First-principles data

The (11-20) surface of Al4C2Si (R-3m) (8.9 Å film) was studied in r2SCAN, where its electronic density of states near the Fermi level (within about 0.2 eV) equals 0.053 states/eV per atom.